* ScTa4Ge3 (space group I4/mcm): r2SCAN B0 183 GPa
* PdPt5 (space group Cmmm): r2SCAN B0 249 GPa
* Sr3CuSbTe2 (space group P6_3/mmc): r2SCAN+rVV10 B0 44 GPa
* Y3AsS3 (space group Pm-3m): r2SCAN B0 80 GPa